Computed values

unsaturated As bond with As, Ga and In back-bonds, one each, near the interface of Al$_2$O$_3$ on As-terminated In$_{0.5}$Ga$_{0.5}$As(001), 1.4 Å into the In0.5Ga0.5As from interface 2, the lower As-terminated (001) face of In0.5Ga0.5As against Al2O3, total charge 0, reaction: among the atoms of As-H + HF, a step that breaks As-H, As-H and Al-F and forms As-F and H-H by HISS (remark: one path at one site in one model; an end point may not be fully relaxed; the path dips below its end; not checked against measurements) → energy of the reaction end point, taking the isolated charge-neutral passivated site plus HF(g) as zero 0.75 eV
unsaturated bond on a Si atom bonded to three O atoms, close to the interface of SiO$_2$ on Si$_{0.75}$Ge$_{0.25}$(110) strained to match Si, 4.3 Å into the amorphous SiO2 from interface 2, total charge 0, reaction: Si-H + HF → Si-F + H2 by HISS (remark: one path at one site in one model; the products have a lower arrangement; not checked against measurements) → energy of the reaction end point, taking the isolated charge-neutral passivated site plus HF(g) as zero -1.05 eV